Calculated properties

| crystal | space group | system | method | remark | result |
|---|---|---|---|---|---|
| tetragonal AuRb3I2 | I4/mmm, #139 | - | r2SCAN meta-GGA | doubtful | reciprocal of the direction-averaged inverse hole effective mass 2.073 m_0 |
| tetragonal RhRuSrP2 | I-4m2, #119 | - | HSE06 hybrid DFT | - | elastic stiffness c33 108.4 GPa; elastic stiffness c44 20.93 GPa; ν (Hill average) 0.288; speed of sound (longitudinal, polycrystalline) 5.098 km s⁻¹; polycrystalline transverse sound velocity 2.780 km s⁻¹; Debye temperature ΘD from the average sound velocity 350.3 K |
| tetragonal Al4Ni5Ta | P4/mmm, #123 | - | PET-OMat-S (machine-learned potential) | - | elastic stiffness c44 118.5 GPa; ν (Hill average) 0.327 |
| cubic Mg6GeO8 | Fm-3m, #225 | at a pressure of 6 GPa | r2SCAN meta-GGA | - | calculated electronic band gap 5.38 eV |
| trigonal TiTa2Si2C5 | P3m1, #156 | (11-20) plane strained biaxially by -3% | DFT (PBEsol) | - | lowest q = 0 optical phonon frequency ν_opt (minus sign if imaginary) 49.49 cm-1 |
| monoclinic CdPt2Y2 | C2/m, #12 | - | DFT (PBEsol) | - | mean atomic volume 21.1 Å³/atom |
| rhombohedral rubidium magnesium hydride | R-3m, #166 | - | r2SCAN+SOC | - | formation energy -0.33 eV atom⁻¹ |
| trigonal Sn2Zr4CN | P-3m1, #164 | - | OFR2 | - | density of electronic states g(E) within roughly 0.2 eV on either side of the Fermi level 0.383 states/eV per atom |
| rhombohedral In2PAs | R3m, #160 | +3% (0001) biaxial strain, out-of-plane dimension fixed | DFT (PBEsol) | doubtful: the gap is so narrow that the bands may be crossed or inverted | calculated Eg^dir 0.052 eV |
| cubic AlPtGe | F-43m, #216 | - | PET-OMAD-S (machine-learned potential) | - | formation energy -0.65 eV atom⁻¹ |
| monoclinic CaGe4O9 | C2, #5 | (010) plane strained biaxially by +1% | HSE06+BSE | - | BSE refractive index at 589 nm 1.881 |
| ZrTiNi2Ge4 | P4mm | - | HSE06 hybrid DFT | - | calculated electronic band gap 0.00 eV |
| tetragonal ZnTi2La | P4mm, #99 | - | N12 | - | density of electronic states g(E) within roughly 0.2 eV on either side of the Fermi level 1.404 states/eV per atom; mean carrier speed at the Fermi energy 2.481 10⁵ m/s |
| tetragonal Cu8Mn | I4/mmm, #139 | - | DFT-LDA | not the ground state | density of electronic states g(E) within roughly 0.2 eV on either side of the Fermi level 0.449 states/eV per atom; spin polarization near the Fermi level -40.83 %; largest atomic spin magnetic moment 3.584 μ_B |
| tetragonal Mg2SSe | P-4m2, #115 | +2.4% strain along [001], no Poisson relaxation | HSE06 hybrid DFT | - | calculated Eg^dir 3.732 eV |
| tetragonal In3NaP2Te2 | P-4m2, #115 | (001) plane strained biaxially by -3% | CHGNet 0.3.0+D3(BJ) (machine-learned potential) | - | strain-induced change in total energy 1.739 meV per atom; average of the two in-plane principal stresses (tension taken as positive) -0.275 GPa |
| NiPdAu2Sb8 | I4/mmm | - | DFT (PBEsol) | - | density of electronic states g(E) within roughly 0.4 eV on either side of the Fermi level 0.410 states/eV per atom |
| Sr4Mg2SbAs3 | Cm | - | HSE06 hybrid DFT | doubtful: it includes the strain energy of another functional's geometry | mixing enthalpy with respect to Cmc21 Sr2MgSb2 and Cmc21 Sr2MgAs2 4.025 meV per atom |
| TaCu3Zn2 | P4/mmm | - | HSE06 hybrid DFT | - | mean atomic volume 13.7 Å³/atom |
| orthorhombic NiPtMoTi | Pmmm, #47 | - | DFT (PBEsol) | - | bulk elastic modulus 237 GPa |
| rhombohedral CuIrMo3Ti3 | R3, #146 | - | DFT (PBEsol) | - | elastic stiffness c33 309.6 GPa; elastic stiffness c44 120.8 GPa; ν (Hill average) 0.306; speed of sound (longitudinal, polycrystalline) 5.978 km s⁻¹; polycrystalline transverse sound velocity 3.159 km s⁻¹; Debye temperature ΘD from the average sound velocity 428.5 K |
| InGa2P2Sb | Imm2 | - | DFT (PBEsol) | - | bulk elastic modulus 65 GPa |
| orthorhombic SnAgY2 | Amm2, #38 | - | MACE-MPA-0 (machine-learned potential) | - | mean atomic volume 26.9 Å³/atom |
| tetragonal NiPtFe | I4mm, #107 | - | SCAN | - | net magnetization 1.39 μB per atom |
| hexagonal AlInNb4C2 | P-6m2, #187 | - | DFT (PBEsol) | - | bulk elastic modulus 180 GPa |
| tetragonal Fe3N2 | I4/mmm, #139 | ε_[100] = +1.5%, uniaxial | BEEF-vdW | not the ground state | mean atomic volume 9.6 Å³/atom |
| Mo4WRu3 | I4/mmm | - | SevenNet-l3i5 (machine-learned potential) | - | mean atomic volume 15.4 Å³/atom |
| tetragonal AlAu2In | P4/mmm, #123 | - | r2SCAN meta-GGA | - | density of electronic states g(E) within roughly 0.2 eV on either side of the Fermi level 0.349 states/eV per atom; mean carrier speed at the Fermi energy 11.75 10⁵ m/s; Drude plasma energy ħω_p averaged over directions 9.296 eV; Drude ħω_p (ab-plane component) 9.173 eV; Drude ħω_p (c-axis component) 9.537 eV; product of resistivity and electron mean free path, averaged over directions 7.750 10⁻¹⁶ Ω m² |
| CaCdGe | P4/nmm | on the lattice of CaMgGe | r2SCAN-L | - | density of electronic states g(E) within roughly 0.2 eV on either side of the Fermi level 0.176 states/eV per atom |
| orthorhombic ZnSrBaSb2 | Cmc21, #36 | - | HSE06 hybrid DFT | - | effective mass of electrons 0.27 m_0 |
| HfNbRuZn | I4/mmm | +1.12% shear strain between [001] and [110] | DFT (PBEsol) | - | lowest q = 0 optical phonon frequency ν_opt (minus sign if imaginary) 95.57 cm-1 |
| orthorhombic ZnHgCd2STe3 | Amm2, #38 | - | HISS | - | calculated electronic band gap 0.92 eV |